Computed values

adsorbate-free W (110) facet, surface W atom (bonded to 10 W, and to O of the adsorbate; level with the adsorbate-free surface's top heavy atom; one of 2 alike) beside reacted SOCl2 (split into S (on W), O (on W) and 2 × Cl (on W)), coverage 0.88 per nm²
functional: r²SCAN on r²SCAN+rVV10 geometries
remark: other products may be lower
Bader charge on W in the ground state: 0.35 e
Bader charge on core-ionised W, counting the hole's positive charge: -0.21 e
difference between the highest and lowest initial-state W 4f7/2 shifts of like atoms: 0.19 eV